First-principles data

LiSc2O3 [C2/m] by r2SCAN meta-GGA => G 100 GPa, tensile modulus 245 GPa
hexagonal dilithium peroxide [P63/mmc, hexagonal] by G0W0 from r2SCAN, before the exciton => theoretical fundamental gap from G0W0 without electron–hole interaction 6.47 eV
As1 Te1 Zr1 [Immm, orthorhombic], (010) face by r2SCAN meta-GGA => vacuum work function 5.07 eV
La2ZnPdO6 (lanthanum zinc palladium oxide) [P21/c, monoclinic] by r2SCAN meta-GGA => K0 160 GPa
Li8Mn5O10 (lithium manganese oxide) [P1, triclinic] by r2SCAN+U => maximum local magnetic moment 4.22 Bohr magnetons, magnetization 0.00 T, ferromagnetic stabilization energy relative to the lowest competing magnetic order -18 meV per magnetic atom
Cd3MnTe4 [Pmm2] by r2SCAN meta-GGA => mass per unit volume 5.45 g/cm³, E_compound − E_competing phases 7 meV per atom, E_coh per atom 2.51 eV per atom
γ-CuMoO4 [P-1] by r2SCAN+U (remark: the magnetic order is undecided) => maximum local magnetic moment 0.73 Bohr magnetons, magnetization 0.00 T, ferromagnetic stabilization energy relative to the lowest competing magnetic order -18 meV per magnetic atom
Al2AsP [P-4m2] by AFQMC on cohesion (against r2SCAN) => cohesive energy correction ΔE_coh from AFQMC 0.05 eV per atom
Li2SnSe3 (lithium tin selenide) [Cc, monoclinic] by HSE06 hybrid DFT => theoretical minimum direct band gap 2.17 eV
Ni2HfO4 (nickel hafnium oxide) [Fd-3m, cubic] by PBEsol+DMFT at 600 K => DMFT magnetic-ion character of the band-edge states (lesser of the two edge values, 0 if there is no gap or a broad band defines it) 0.00 %
V12O29 (vanadium oxide) [C2/m, monoclinic] by r2SCAN+U (remark: the magnetic order is undecided) => maximum local magnetic moment 0.55 Bohr magnetons, magnetization 0.05 T, Fermi-level spin polarization magnitude 97 %
Ti3Ge (titanium germanide) [I-4, tetragonal] by r2SCAN meta-GGA => mean atomic volume 16.7 A^3/atom
PdIn2 intermetallic [Fm-3m, cubic], (110) face by r2SCAN meta-GGA => vacuum work function 4.34 eV
Fe6Ga intermetallic [R-3m, rhombohedral], (21-37) face by r2SCAN meta-GGA => vacuum work function 4.06 eV
Zn4BeS5 [I-4] by G0W0 from r2SCAN => offset of the lowest direct bandgap above the fundamental bandgap in one-shot GW before excitonic corrections 0.00 eV
As1 Cu3 Te4 [I-42m, tetragonal] by r2SCAN meta-GGA => enthalpy of formation -0.07 eV per atom